DFT results

| crystal | case | theory | result |
|---|---|---|---|
| the transition state of the gas-phase protolysis NbF5 + HI → NbF4I + HF | singlet path | ωB97X-D3(BJ) | H-F distance (forming bond) 1.26 angstrom; Mayer bond order of the developing hydrogen–fluorine bond 0.32 |
| the transition state of the gas-phase protolysis GaF3 + HCOOH → Ga(HCOO)F2 + HF | singlet path | ωB97X-D3(BJ) | H-F distance (forming bond) 0.95 angstrom; Mayer bond order of the developing hydrogen–fluorine bond 0.88 |
| saddle point for the gas-phase SiF₄ + HI → SiF₃I + HF protonolysis reaction | S = 0 pathway | ωB97X-D3(BJ) | H-F distance (forming bond) 1.11 angstrom; Mayer bond order of the developing hydrogen–fluorine bond 0.50 |
| gas-phase reaction HF + SiH(OSiH3)3 → H2 + SiF(OSiH3)3 | second reactant: a molecular model of a hydride; surface modeled: silica | ωB97X-D3(BJ) | H–F interatomic distance for the bond that reacts in the first reactant 0.93 angstrom; Mayer bond index for the H-F bond that reacts in the first reactant 0.97; length of the reacting Si–H bond in the second reactant 1.47 angstrom; Mayer bond order (MBO) of the reactive Si–H bond in the second reactant 0.97; Hirshfeld charge q(Si) at the reaction centre of the second reactant 0.56 e |